Compound & Space group & Case & Theory & Remark & Result \\
\hline
hydroxylated alpha-Al₂O₃ (0001) carrying 15.3 × 10¹⁴ bridging OH/cm² & - & band of the O-H stretch of hydrogen-bonded OH bonded to three Al (one mode per cell) at the reacting site after the step O-SiMe3* + AlMe3 → O-AlMe2* + SiMe4 (earlier: SiMe3(NMe2) binds at O-H and loses NMe2 as HNMe2), slab model with a cell area of 1.4 nm² & r²SCAN+rVV10 & such values missed their lab check in r2SCAN+rVV10; the product may have lower forms & harmonic vibrational wavenumber ν̃ 3257 cm⁻¹; harmonic frequency ω of the deuterated analog (D for H) 2372 cm⁻¹ \\
R3m-structured InGaZnO₄ with 4.9×10²⁰ W atoms per cubic centimeter in place of 4% of its Ga atoms & - & Ga and Zn in separate layers, periodic neutral dopants, undoped r2SCAN lattice, site symmetry 3m, no SOC & LAK on r²SCAN geometries & not checked against measurements; another form is close in energy, and other methods may prefer it & lowest min.-spin W d-level centroid in the CB, E − E_VBM 4.40 eV; bottom of the lowest-lying minority-spin tungsten d band in the conduction band above the valence-band edge 4.30 eV; top of the lowest minority-spin W d level in the conduction band above the valence band edge 4.44 eV; filling fraction of the lowest-lying minority-spin W d state in the conduction band 0.0 %; W site-projected fraction of the lowest minority-channel W d-like CB state 54 % \\
palladium monosilicide (PdSi) & Pnma & free-standing [010] nanowire (d = 0.47 nm), 4 atoms per unit cell, composition Pd₂Si₂ & PBEsol on rescaled r²SCAN geometries & this method missed its lab check on elements' work functions; counted from a Fermi level inside its gap & work function Φ 4.63 eV \\
ferroelectric Pca2_1 ZrO₂(001) film sandwiched between Ti-terminated TiN(111) electrodes under short-circuit conditions & - & 8 cation planes thick, rock-salt TiN strained to fit the film, abrupt single-domain model, polarization counted from cubic fluorite, with 1/2 H added for each outermost cation at its top interface, polarized toward the top interface, planes counted from the interface that the polarization points away from & r²SCAN+rVV10 & not checked against measurements & average cation charge from Bader analysis in cation layer 1 2.22 e; average cation charge from Bader analysis in cation layer 2 2.67 e; average cation charge from Bader analysis in cation layer 3 2.68 e; average cation charge from Bader analysis in cation layer 4 2.68 e; average cation charge from Bader analysis in cation layer 5 2.68 e; average cation charge from Bader analysis in cation layer 6 2.65 e \\